DFT results

At the GFN1-xTB (tight binding) level, SiC3 (P31m, No. 157) shows an energy of mixing from Si and C in the P63/mmc structure of 480.2 meV/atom.